formula, space group, case, functional, volume [Å³/atom]
Cs4BaBr6, "R-3c, rhombohedral", uniaxial [11-20] strain of +2.4%, PET-MAD-S 1.6 (machine-learned potential), 46.3